Computed values

Within RPBE, an adsorbed nickel cluster of 4 atoms on the clean W-terminated WC(0001) surface (most stable configuration found, no reaction with the surface) (remark: the same calculation in r2SCAN+rVV10 missed its lab check) is found to have an average adatom–adatom binding energy per atom of the cluster, isolated-adatom reference (positive = attractive) of 0.12 eV, an E_(N−1) + E1 − EN (adsorbed clusters and isolated adatom) of 0.15 eV, an E_form per atom (vs. bulk metal) of -0.10 eV, a binding energy per atom relative to free atoms (positive = bound) of 4.24 eV and a dissociation energy into adsorbed 2-atom and 2-atom clusters of 0.36 eV.